Crystal; System; Functional; Remark; log₁₀ of the uptake-rate ratio of TiN(100) to Si3N4 at 250 °C; log₁₀ of the uptake-rate ratio of TiN(100) to Si3N4 at 350 °C
bare TiN(100) surface relative to an amorphous Si3N4 surface with NH2 and NH densities of 4.3 and 4.3 nm⁻²; "initial uptake of (1-ethyl-1,4-cyclohexadiene)(ethylbenzene)ruthenium after the inhibitor 3-hexyne (100 Pa; a layer with a one-molecule gap in each cell wherever it stays), precursor at 10 Pa"; transition-state theory on r2SCAN+rVV10 (no better than guessing on published processes); "this method missed its lab check on sticking probabilities; first steps on ideal surfaces, not a film's selectivity; one patch of a glass that a learned potential made; the slab has a lower form; this approach missed its lab check on selectivity; uptake on Si3N4 is rough; uptake on TiN(100) is rough"; -2.6; -2.7